DFT results

Within LAK, CSiSnTa [Pmm2] (remark: doubtful) is found to have a density of states N(E) averaged over approximately EF ± 0.2 eV of 0.552 states/eV per atom and an average electron speed at the Fermi level of 3.283 10⁵ m/s.